Computed values

isolated zirconium adatom on TiN(111) with NH groups filling all nitrogen sites of the next growth layer
functional: r2SCAN+rVV10
remark: this method missed its lab check on metal adatoms; the adatom is metastable, as it's lower once it enters or rearranges the surface; it has partly or wholly broken a bond of the surface; an idealized termination
atomic adsorption energy with respect to the isolated atom (negative means binding): -6.703 eV

gallium nitride (GaN), interstitial N neighboring Ga-site Fe (N_{i}–Fe_{Ga}), charge -1, spin 3/2, about Cs symmetry, nucleus: Ga with 4 N at 1.91 to 1.98 Å, 3.24 Å from the atom with the most spin, mean of 2 alike
functional: PBEsol on HSE06 geometries
⁶⁹Ga nuclear quadrupole coupling eQV_zz/h: -12.1 MHz
spin density integrated over the atom's Voronoi cell: 0.007 electrons

amorphous form of HfOF2, reaction Hf* + 4 F* + 3 SiI4(g) → Hf vacancy + HfFI3(g) + 3 SiFI3(g) at a top Hf atom (originally bonded to 6 F), surface unit cell of 1.39 nm²
functional: rev-vdW-DF2//r2SCAN+rVV10
remark: r2SCAN+rVV10 missed its lab check on which materials etch; one site of one small amorphous model
ΔE_overall per atom removed: 1.84 eV

zirconium silicate (ZrSiO4) in I4_1/amd, Si-site Al (Al_{Si}), charge +1, spin 1, about C2 symmetry, nucleus: Zr with 8 O at 2.06 to 2.30 Å, 2.22 Å from the atom with the most spin, mean of 2 alike
functional: HSE
remark: a lower, rearranged state exists; the isotropic part is numerically unsure by about 3 MHz; the isotropic part lacks core polarization
⁹¹Zr principal hyperfine coupling constant of smallest magnitude: 3.86 MHz
⁹¹Zr hyperfine interaction tensor eigenvalue of second-largest magnitude: 4.01 MHz
⁹¹Zr hyperfine interaction tensor eigenvalue of greatest magnitude: 4.67 MHz

germanium (Ge), O interstitial defect neighboring a substitutional S impurity (O_{i}–S_{Ge}), q=+1, S=1/2, approx. C1, expt. lattice
functional: r2SCAN on HSE06 geometries
N↑ − N↓ summed over all Ge atoms: 0.91 electrons
N↑ − N↓ summed over all O atoms: 0.01 electrons
N↑ − N↓ summed over all S atoms: 0.08 electrons

F_O in amorphous Ga-Zn oxide (Ga:Zn = 1:2), mean over 3 sites with 3 Zn around the defect's anion, Fermi level at the conduction band minimum, against ½F2 and ½O2
functional: HSE
remark: a learned potential made the glass; not checked against measurements; some of its traps are shallow in r2SCAN, and may ionise in a larger cell
E_f (q = -1): 0.47 eV

amorphous ternary oxide containing gallium and zinc in a mole ratio of 5 to 1, Ga atom (bonded to 4 O; to 5 O without the defect; 3.24 Å from the defect) at an O vacancy (charge +2; the missing O was bonded to 3 Ga and 1 Zn; nearest metals Zn at 2.3 Å, Ga at 2.4 Å, Ga at 2.5 Å, Ga at 2.6 Å and Ga at 3.2 Å)
functional: LAK on r2SCAN geometries
remark: such values missed their lab check; a learned potential made the glass; includes a lasting rearrangement of the glass; the sign means little, as η is near 1
C_Q(⁷¹Ga): 19.7 MHz

Ni transport along the coincidence interface of Rh(111) with α-Al2O3(0001), Al-terminated, 3:1 lattice match, 30° rotation, strains of -2.2% and -2.2% in Al2O3
functional: r²SCAN
remark: this method missed its lab check; an idealized interface; the cell's two interfaces act on each other across the thin layer
Ni_Rh–V_Rh pair migration barrier along [-101]: 1.52 eV
Ni_Rh–V_Rh pair migration barrier along [1-21]: 1.52 eV
Ni interstitial/interstitialcy migration energy, [-101] direction: 1.44 eV
Ni interstitial/interstitialcy migration energy, [1-21] direction: 1.44 eV

gaseous IrOCl3, name: trichlorooxoiridium
functional: binary-encounter-Bethe (BEB) theory on G0W0 levels//ωB97X-D3(BJ)
remark: not checked against measurements
maximum total electron-impact ionization cross section: 16.8 Å²
electron energy at which the ionization cross section peaks: 75 eV

CH2 on Ru(0001) with 0.6 p-cymene nm⁻² preadsorbed, 1.59 nm² cell, cymene: p-cymene
functional: RPBE//rev-vdW-DF2
remark: the same calculation in rev-vdW-DF2 missed its lab check on clean surfaces
ΔEf [CH4(g)/H2(g) reference]: 1.02 eV

polar orthorhombic (Pca21) HfO2 with In on 6.25% of the cation sites and compensating vacancies on 1.56% of the O sites, (001) film with εxx = εyy = 0% in the film plane, one Hf30In2O63 SQS supercell, all polar units switched together via the tetragonal phase
functional: GGA-PBEsol
remark: the same calculation in r2SCAN+rVV10 missed its lab check; real films switch at far lower fields
forward intrinsic coercive field (maximum-slope estimate from the switching path): 15.4 MV/cm
Ec,int from the path's maximum slope, backward direction: 15.0 MV/cm

the aqueous oxidation of the Ge-Ge bond of Ge(GeH3)2(OH)-GeH3 (a cluster model of germanium) by H2O2 with NH3, 3 further explicit waters, etchant at 1 mol/L, its parts already together, an alternative to the lowest path found, one-step oxidation
functional: LC-ωPBE-D3(BJ)/SMD//B3LYP-D4
remark: this method missed its lab check; ωB97M-V's barriers for Ge and SiGe are far above those from measured etch rates
maximum Gibbs energy rise from the reactants or any minimum to a later transition state at 25 °C: 132.7 kJ mol⁻¹

a-In–Ga–Zn–O with cation ratio In:Ga:Zn = 2:1:3, O atom (bonded to 3 In and 1 Zn at 1.98 to 2.36 Å), quenched sample no. 4, free of defects
functional: HSE06 on r2SCAN geometries
remark: such values missed their lab check; a learned potential made the glass
¹⁷O quadrupole coupling constant (C_Q): -2.01 MHz

adsorbed 3-atom Nb cluster on hydroxylated monoclinic-phase HfO2(-111) carrying 2.3 terminal and 2.3 bridging OH per nm², minimum-energy configuration found, non-reacted with the surface
functional: r2SCAN+rVV10
remark: this method missed its lab check; may include a change of the surface itself; rests on an intact structure that is metastable against reacting with the surface
Eb/n relative to isolated adatoms (positive = attractive): 1.27 eV
binding energy of one atom to the rest of the adsorbed cluster, relative to an isolated adatom (positive if bound): 1.85 eV
energy per atom relative to the bulk metal: 2.70 eV
binding energy per atom relative to free atoms (positive = bound): 4.06 eV

MgZn7Se8 in F-43m, Se-site B (B_{Se}), ordered alloy, 16e Wyckoff site, 4-fold Zn coordination, average bond length 2.47 Å
functional: r²SCAN
remark: this charge state isn't settled
Bader charge on B for defect charge state q = -1: -0.64 e

polar Pca2₁ phase of ZrO2 with 6.25 cat.% La and 6.25 cat.% Ta, in-plane cell vectors of the polar phase's (001) plane scaled by +2% biaxial strain, own orientation of lowest energy, one special quasi-random Zr28La2Ta2O64 cell
functional: r2SCAN+rVV10
average effective coordination number of La: 6.8
mean bond distance of La to its bonded neighbours: 2.392 angstrom
average effective coordination number of Zr: 6.5
mean bond distance of Zr to its bonded neighbours: 2.152 angstrom
average effective coordination number of Ta: 5.9
mean bond distance of Ta to its bonded neighbours: 2.030 angstrom

Bi substituted at the Ta position in non-crystalline TaB2, mean across local environments, one per site
functional: PBEsol on r2SCAN geometries
remark: not checked against measurements; a learned potential made the glass; only 1 site gave a value; sites were chosen for an easy hop of the host's atom
Ea(vacancy hop) − Ea(Ta self-hop), from barrier difference minus vacancy binding: -1.35 eV

low-k organosilicate glass (SiCOH) with a 1:1 CH3:Si ratio (Si22C22O33H66 supercell), reaction Si-O + CH3OH → Si-OCH3 + H-O of one molecule with one Si-O bond, one representative Si–O–Si bridge (angle 132°, bond to be broken 1.62 Å), attacked Si linked to 3 O and 1 C, leaving O to 2 Si, molecule alongside but not yet reacted
functional: r2SCAN+rVV10
remark: the glass is a bond-switching model
r(Si_attacked–O_leaving): 1.62 angstrom
Si–O distance (attacked atom to the molecule's O): 5.21 angstrom
O(molecule)–H(transferred) distance: 0.97 angstrom
distance between the leaving O and the transferred H: 6.23 angstrom

amorphous ternary oxide containing gallium and zinc in a mole ratio of 2 to 1, O atom (bonded to 1 Ga and 3 Zn; 2.87 Å from the defect) at interstitial H (charge -1; as H on metal; nearest metals Ga at 1.6 Å, Zn at 1.8 Å, Ga at 2.9 Å, Ga at 3.2 Å and Zn at 3.2 Å)
functional: r²SCAN
remark: such values missed their lab check; a learned potential made the glass; usually not the lowest form at this charge
¹⁷O quadrupole coupling constant (C_Q): 3.40 MHz
η (EFG): 0.36

SiHCl3* → SiCl3* + H* step on Ni/Si-terminated NiSi(111) carrying 1.3 preadsorbed N,N'-diisopropylacetamidinate (iPr-amd) ligands per nm², 1.54 nm² cell, iPr-amd: N,N'-diisopropylacetamidinate
functional: rev-vdW-DF2
remark: the layer rearranges into a higher form than its reference, and a lower one may exist
r(Si···H) of the scissile bond in the transition structure: 1.56 angstrom
modulus of the imaginary harmonic frequency of the transition structure on a rigid slab: 102 1/cm
Bader charge on the adsorbate in the transition state (net): -0.23 e
ZPE difference between transition state and initial state: -0.05 eV

amorphous ternary oxide containing indium and gallium in a mole ratio of 2 to 1, In atom (bonded to 6 O; to 5 O without the defect; 2.80 Å from the defect) at interstitial H (charge -1; as a hydroxyl; nearest metals Ga at 2.5 Å, In at 2.7 Å, In at 2.8 Å, In at 3.0 Å and In at 3.1 Å)
functional: r²SCAN
remark: such values missed their lab check, which had only other elements; a learned potential made the glass; it may ionize in a larger cell; metals trap two of the electrons, and in HSE06 such forms are almost never as stable as charge +1; includes a lasting rearrangement of the glass
quadrupole coupling constant C_Q of ¹¹⁵In: -199 MHz
η (EFG): 0.75

F out-diffusion at the W(100) surface, 1.2 F nm⁻², initial state: lowest-energy site 2.15–4.3 Å deep, final state: lowest-energy site ≤ 2.15 Å deep
functional: rev-vdW-DF2 + harmonic transition-state theory
remark: not checked against measurements
decimal logarithm of the rate constant k in reciprocal seconds at 200 °C: 12.2
decimal logarithm of the rate constant k in reciprocal seconds at 300 °C: 12.4
decimal logarithm of the rate constant k in reciprocal seconds at 400 °C: 12.5

molecular N2 interstitial defect in a-Ga2O3, averaged over void-adjacent sites
functional: HISS
remark: a learned potential made the glass; not checked against measurements; a lower hop is often missed; one hop doesn't show how mobile it is
lowest single-hop migration barrier of N2 in charge state 0: 2.98 eV

IrAl in Pm-3m, Cd diffusing by the vacancy mechanism, substitutional on the Al site, paired with V_Al
functional: r²SCAN
remark: not checked against measurements; the ideal crystal is unstable in this method; activation energies built on it missed their lab check
Em (3D): 2.36 eV
maximum saddle-point energy of the dopant-moving jumps, with the lowest dopant–vacancy pair as zero: 2.36 eV

amorphous In-Ga-Zn oxide (In:Ga:Zn = 1:1:2), O atom (bonded to 3 In and 1 Zn; 2.90 Å from the defect) at interstitial H (charge -1; as a hydroxyl; nearest metals Zn at 2.2 Å, In at 2.4 Å, Zn at 2.4 Å, Zn at 2.7 Å and Zn at 3.0 Å)
functional: r²SCAN
remark: such values missed their lab check; a learned potential made the glass; it may ionize in a larger cell; metals trap two of the electrons, and in HSE06 such forms are almost never as stable as charge +1
¹⁷O quadrupole coupling constant (C_Q): -2.20 MHz
η (EFG): 0.34

amorphous ternary oxide containing indium and zinc in a mole ratio of 1 to 2, O atom (bonded to 1 In and 3 Zn; 3.01 Å from the defect) at interstitial H (charge -1; as a hydroxyl; nearest metals Zn at 2.5 Å, In at 2.8 Å, Zn at 2.9 Å, Zn at 3.1 Å and In at 3.1 Å)
functional: r²SCAN
remark: such values missed their lab check; a learned potential made the glass; it may ionize in a larger cell; metals trap two of the electrons, and in HSE06 such forms are almost never as stable as charge +1
¹⁷O quadrupole coupling constant (C_Q): 2.92 MHz
η (EFG): 0.74

vapor-phase conversion of Zr(CH3)2Cl2 and Al(CH3)3 into Zr(CH3)3Cl and Al(CH3)2Cl by exchange of ligands
functional: ωB97X-D3(BJ)
length of the reacting Zr–Cl bond in the first reactant: 2.34 angstrom
Mayer bond index for the Zr-Cl bond that reacts in the first reactant: 1.05
Hirshfeld charge q_Zr in reactant 1: 0.69 e
internuclear distance of the reacting Al–C bond in the second reactant: 1.96 angstrom
Mayer bond order of the reacting Al-C bond in the second reactant: 1.05
q(Al) (Hirshfeld, second reactant): 0.59 e

second transition state in the aqueous oxidation of the Si-Ge bond of Si(GeH3)(OH)2-GeH3 (a cluster model of SiGe) by H2O2, 6 further explicit waters, etchant at 1 mol/L, multistep oxidation; at this point: Ge-O forms, Si-Ge breaks, O-O breaks and 2 H transfers
functional: ωB97M-V/SMD//B3LYP-D4
Si(central)–Ge(leaving) Wiberg index: 0.66
IAO net charge q(Si) of the central atom: 1.32 e
IAO charge on the leaving Ge: 0.11 e

Si(110), with one H on each top Si atom, ordered monolayer of the alkyne C14H26 (Si-H* + R-C≡CH → Si-CH=CHR*, R = dodecyl)
functional: BEEF-vdW on rev-vdW-DF2 geometries
remark: this kind of calculation missed its lab check
more stable of the coverages 3.19 and 4.79 by energy per molecule: 3.19 molecules/nm²

adsorbate-free α-Al2O3(1-102), etch step CH3F(g) → CH3 (on 1 O) + F (on 1 Al) (CH3F breaking its C-F bond), 1.22 nm² supercell
functional: r2SCAN+rVV10
remark: charges from the smooth valence density
sum of the Bader charges of the atoms from the gas phase at the TS: -0.20 e
net charge of the gas-derived atoms from Bader analysis of the adsorbed product state: -0.29 e

rhodium metal (Rh) in Fm-3m, [001] step on the (110) surface, vicinal model: unreconstructed (430), single-height steps, terrace width = 9.3 Å
functional: GGA-PBEsol
E_step(unrelaxed) − E_step(relaxed) per step period: 19 meV
number of extra broken bonds per step period relative to the terraces (3.20 Å cutoff): 1
periodicity L along the step direction: 3.77 angstrom
h_step: 1.33 angstrom

cleavage of the Zr–O bond by aqueous OH⁻ in the Zr(OH)3-OZr(OH)3 cluster model of ZrO2, 1 M etchant, no further explicit water, hydrolysis
functional: PBE0-D3(BJ)/SMD//B3LYP-D4
remark: this method missed its lab check; the change with temperature is unreliable; the metal has fewer neighbors than in many solids, so may react far more easily than its film; the metal may hold too few waters; with so few waters the barrier may be far off; ωB97M-V's barriers on metals are below measured ones; forms with a further bridge, which can be much lower, were left out
base-10 logarithm of the per-bond Eyring rate in s⁻¹ at 80 °C and an etchant concentration of 1 mol L⁻¹: 1.8